compound; space group; system; method; isotropic part of the surface stress tensor (positive for tension) [N/m]
AlGeNa(001) surface; P4/nmm, no. 129; Na termination above Ge; r2SCAN; 0.5